DFT results

Calculations on the reaction La-O-H* + Ti(OMe)4 → La-O-Ti(OMe)3* + MeOH (next cycle's ligand exchange; following O-H* + LaCp3 → O-La(C5H5)2* + CpH and then O-La(C5H5)2* + H2O → O-La(C5H5)(OH)* + CpH and then O-La(C5H5)(OH)* + H2O → O-La(OH)2* + CpH; the grafted La is bonded to two O and two OH of the surface) on hydroxylated α-cristobalite SiO₂(101) (single silanols, 4.9 OH/nm²) (1.63 nm² supercell) with rev-vdW-DF2//r2SCAN+rVV10 (remark: r2SCAN+rVV10 missed its lab check on barriers; the starting surface has a lower form) yield a reaction barrier with respect to the adsorbed initial state of 0.65 eV, an E(TS) − E(separated reactants) of -1.46 eV, a reverse energy barrier from the product state before desorption of 0.21 eV and an overall barrier E_b (biggest climb from any state to a downstream state, up to and including desorption) of 1.10 eV.